DFT results

At the r²SCAN level, LiAuTiMg in No. 216 shows an electron effective mass of 0.94 m_0.
At the r2SCAN+rVV10 level, AlIn3O6 in R3 shows an average volume per atom of 11 Å³ per atom.
According to HSE, Rh<sub>2</sub>ZrHfAs<sub>2</sub> in No. 115 has a calculated density of 9.435 g cm⁻³, a mean nearest-neighbour (NN) spacing of 2.614 angstrom, a cell parameter a of 4.270 angstrom, a c of 6.038 angstrom and an average nearest-neighbor distance at the 8-coordinate Rh site of 2.615 angstrom.
According to r²SCAN, Sn2PbSi in R3m has an average volume per atom of 33 Å³ per atom.
At the PET-MAD-S 1.6+D3(BJ) (machine-learned potential) level, scandium(III) selenide in No. 11 shows a compression modulus of 47 GPa.
According to GW (G0W0@PBEsol), Cs4SSe in P4/mmm has a calculated E<sub>gap</sub> of 3.1 eV.
According to r²SCAN, Mn<sub>8</sub>Pd in No. 139 (lattice fixed to that of PdNi<sub>8</sub>) (remark: doubtful: a missing or small moment may come from starting with too little spin, or none) has a density of states within about 0.2 eV of the Fermi energy of 1.179 states/eV per atom.
At the LAK level, LiCsTeBr<sub>5</sub>Cl in No. 1 shows a calculated E<sub>gap</sub> of 2.9 eV.
At the B1WC level, LuNaO<sub>2</sub> in No. 194 (-1% uniaxial deformation along [1-100]) shows a calculated minimum vertical band gap of 5.061 eV.
At the GGA-PBEsol level, La3Zr2N4 in P-3m1 shows a heat of formation of -1.5 eV/atom.
At the r²SCAN level, LaIn2BiS4 in P2/m shows a mean bond length at the S site for 6-fold coordination of 3.042 angstrom.
At the r²SCAN level, Al<sub>3</sub>CuLa<sub>3</sub>Si<sub>2</sub> in No. 189 shows a bulk resistivity at room temperature of 116 μΩ-cm.
According to GGA-PBEsol, Ga<sub>2</sub>Na<sub>2</sub>O<sub>2</sub>SSe in No. 6 (-1% biaxial strain parallel to (001)) has an energy relative to the unstrained structure of 1.096 meV per atom and an avg. in-plane stress (+ = tension) of -0.923 GPa.
According to rev-vdW-DF2, ZnNb<sub>4</sub>SiC<sub>2</sub> in No. 187 has a calculated E<sub>gap</sub> of 0.0 eV.
At the GGA-PBEsol level, TlAgTe in No. 63 (remark: doubtful) shows a low-frequency dielectric constant of 51.
At the r²SCAN level, NaTbO2 in I41/amd (+0.5% biaxial strain in the (001) plane) (remark: without LO-TO splitting) shows a top zone-centre optical mode of 414 cm⁻¹.
According to MACE-MPA-0 (machine-learned potential), PtBa<sub>2</sub>O<sub>4</sub> in No. 65 (remark: without LO-TO splitting) has a top zone-centre optical mode of 464 cm⁻¹.
According to r2SCAN+rVV10, AuCsTe in No. 63 has an electron effective mass of 0.47 m_0.
According to HSE, PtSrBaO<sub>3</sub> in No. 12 has a heat of formation of -2.1 eV/atom.
According to HSE, Al<sub>2</sub>GaIn<sub>3</sub>N<sub>6</sub> in No. 156 (+2.4% biaxial strain parallel to (0001)) has a cell parameter a of 3.405 angstrom, a c of 16.10 angstrom, a calculated density of 5.673 g cm⁻³, a mean nearest-neighbour (NN) spacing of 1.989 angstrom, a minimum first-shell distance around In of 2.106 angstrom and a largest In–ligand distance in the first coordination shell of 2.186 angstrom.
According to rSCAN, ZrCoCuZn in F-43m has a density of states within about 0.2 eV of the Fermi energy of 0.453 states/eV per atom, a mean Fermi velocity ⟨v<sub>F</sub>⟩ of 3.857 10⁵ m/s, a spin polarization near the Fermi level of 12.52 % and a largest on-site spin moment of 1.595 Bohr magnetons.
According to DFT-LDA, Sc<sub>2</sub>CAs in No. 194 has a heat of formation of -0.9 eV/atom.
At the GGA-PBEsol level, PbCdSe2 in R-3m (-1% uniaxial strain along [0001]) shows an average volume per atom of 25 Å³ per atom.
According to r²SCAN, PdV<sub>2</sub> in No. 69 has a bulk resistivity at room temperature of 33 μΩ-cm.